Simulation summary

Te2Se (space group C2, No. 5)
functional: PET-OMat-S+D3(BJ) (machine-learned potential)
mixing energy relative to Se and Te in the P3121 structure: -32.17 meV atom⁻¹